{"compound": "Hf3TiSe8", "space_group": "P-3m1", "system": "Br substituting for Se (site 3 of 4), 1 in 24", "method": "OFR2", "calculated largest eigenvalue gap in the neighborhood of the Fermi level [eV]": 0.377, "calculated energy separation between the highest filled and lowest empty states [eV]": 0.000}
{"compound": "Al2Co2Cu2HfTi", "space_group": "P-4m2", "method": "HSEsol", "mean density of states in a window of roughly ±0.4 eV centred on EF [states/eV per atom]": 0.559}
{"compound": "RbScTe2", "space_group": "R-3m", "method": "TASK", "calculated band gap [eV]": 1.7}
{"compound": "Cu7GaAl4", "space_group": "P-1", "system": "neutral Ga-on-Al antisite (next to 4 Al and 8 Cu), 24-atom cell, from the pure elements", "method": "r²SCAN+D3(BJ)-ATM", "formation energy E_f [eV]": 0.3}
{"compound": "Au2CaMg4", "space_group": "P42/mnm", "system": "neutral V_Mg, 28-atom cell, from the pure elements", "method": "rev-vdW-DF2", "remark": "doubtful: it includes the strain energy of another functional's geometry", "formation energy E_f [eV]": 1.2}
{"compound": "MgZrRuRh", "space_group": "F-43m", "system": "(110) surface, 6.7 Å film", "method": "HSE03", "work function φ [eV]": 4.3}
{"compound": "LaY2ScP4", "space_group": "P2/m", "system": "neutral Sc interstitial, 32-atom cell, from the pure elements", "method": "PBEsol", "formation energy E_f [eV]": 1.7}
{"compound": "quadruple perovskite CaCu3Mn4O12", "space_group": "Im-3", "system": "neutral Ca_Cu, 40-atom cell, from the pure elements", "method": "r2SCAN", "remark": "doubtful: the cells may be in different spin or electronic states, so their differences needn't come from the stated change", "formation energy E_f [eV]": -4.8}
{"compound": "AgCuSnTe3(010) slab", "space_group": "P21/m", "system": "6.4 Å film", "method": "HSE06", "calculated band gap [eV]": 0.4}
{"compound": "NNiSiY", "system": "(100) thin film, about 7 Å thick (on the ordered crystal's own axes), with Cu for the outermost Ni", "method": "HSE06", "work function φ [eV]": 3.7}
{"compound": "SScSe(001) slab", "space_group": "C2/m", "system": "15.1 Å film", "method": "HSEsol", "remark": "doubtful: it includes the strain energy of another functional's geometry", "surface energy per unit area [J/m2]": 0.4}
{"compound": "Ba2SeTe", "space_group": "Pmmn", "system": "(010) surface, 16.9 Å film", "method": "LDA", "E_vac − E_VBM [eV]": 4.4}
{"compound": "CsSe2Ti", "space_group": "C2/c", "method": "PBE0", "speed of sound (shear waves, polycrystal) [km s⁻¹]": 1.311, "Debye temperature derived from elastic moduli [K]": 131.2}
{"compound": "BaBiCa", "space_group": "P4/nmm", "method": "r2SCAN", "calculated band gap [eV]": 0.0}
{"compound": "Mo3Ta5", "space_group": "I4mm", "system": "W_Ta (site 1 of 4), 1 in 20", "method": "r2SCAN", "substitutional energy [eV]": 0.0}
{"compound": "CaCuBi", "space_group": "P63mc", "system": "(10-10) surface, 4.0 Å film", "method": "HSE06", "E_vac − E_VBM [eV]": 3.8}
{"compound": "GaLaMgPd2", "space_group": "I-4m2", "system": "Zr_La, 1 in 5", "method": "PBEsol", "substitutional energy [eV]": 1.1}
{"compound": "Ir8Co", "space_group": "I4/mmm", "system": "(100) surface, 12.1 Å film", "method": "HSE06", "remark": "doubtful", "work function φ [eV]": 4.7}
{"compound": "Al2GaHf2W", "space_group": "C2/m", "method": "HSE06", "mean density of states in a window of roughly ±0.4 eV centred on EF [states/eV per atom]": 0.433, "arithmetic mean of the Voigt and Reuss shear moduli [GPa]": 101.7, "Young's modulus E in the Hill approximation [GPa]": 250.5, "max. Γ phonon freq. (computed cell) [cm⁻¹]": 458.6, "alloy formation enthalpy from the R-3m parent compounds Hf2WAl3 and Hf2WGa3 [meV/atom]": -8.698, "VRH Poisson's ratio": 0.231}
{"compound": "Heusler Au2InZr", "system": "neutral Zr_In, 32-atom cell", "method": "r2SCAN", "average outward breathing displacement of the defect's nearest neighbours [Å]": -0.109, "greatest distance moved by any host atom [Å]": 0.120}
{"compound": "Al2B3Ga2InP8", "space_group": "P2", "method": "MACE-MPA-0 (machine-learned potential)", "formation energy from the elements [eV per atom]": -0.2}
{"compound": "Cl6LaRb3(010) slab", "space_group": "C2/m", "system": "16.0 Å film", "method": "r2SCAN", "surface energy per unit area [J/m2]": 0.1}
{"compound": "RuCo2Ni", "space_group": "P-6m2", "method": "PBEsol", "mean density of states in a window of roughly ±0.2 eV centred on EF [states/eV per atom]": 1.193, "average Fermi velocity [10⁵ m/s]": 2.854, "spin polarization P close to the Fermi level [%]": -32.55, "arithmetic mean of the Voigt and Reuss shear moduli [GPa]": 123.8, "Young's modulus E in the Hill approximation [GPa]": 319.5, "elastic modulus C11 [GPa]": 442.5}
{"compound": "IrPtW2(110) slab", "space_group": "P4/mmm", "system": "7.7 Å film", "method": "HSE12s", "remark": "doubtful: it includes the strain energy of another functional's geometry", "surface energy per unit area [J/m2]": 3.4}
{"compound": "Mn5Si3-type pentatitanium trisilicide", "system": "Cd_Si, 1 in 12", "method": "r2SCAN", "substitutional energy [eV]": 2.9}
{"compound": "Mo6TaV", "space_group": "P4/mmm", "system": "neutral vanadium-on-molybdenum antisite defect (site 2 of 3), 32-atom cell, from the pure elements", "method": "optB88-vdW", "remark": "doubtful: it includes the strain energy of another functional's geometry", "formation energy E_f [eV]": -0.2}
{"compound": "PtAuGa2", "space_group": "Pmc21", "method": "PBEsol", "remark": "without LO-TO splitting", "highest-frequency Γ mode without LO–TO splitting [cm⁻¹]": 224}
{"compound": "Ga2In2O8Sn", "space_group": "C2/m", "system": "neutral V_O (next to 1 In and 2 Sn), 39-atom cell, from the pure elements", "method": "r²SCAN+D3(BJ)", "formation energy E_f [eV]": 4.0}
{"compound": "hexagonal gallium sesquisulfide", "space_group": "P61", "system": "Cd_Ga (site 2 of 2), 1 in 12", "method": "r²SCAN+D3(BJ)", "substitutional energy [eV]": 1.3}
{"compound": "CNNbTa", "space_group": "P63mc", "system": "neutral Nb_Ta, 32-atom cell, from the pure elements", "method": "optB88-vdW", "remark": "doubtful: it includes the strain energy of another functional's geometry", "formation energy E_f [eV]": 0.0}
{"compound": "In2AlSb3", "space_group": "Cmc21", "system": "(010) surface, 9.1 Å film", "method": "r2SCAN", "calculated band gap [eV]": 0.0}
{"compound": "Cd2Hg2S3Se", "space_group": "Pm", "system": "I_Se, 1 in 4", "method": "r²SCAN+rVV10", "remark": "doubtful", "substitutional energy [eV]": 0.3}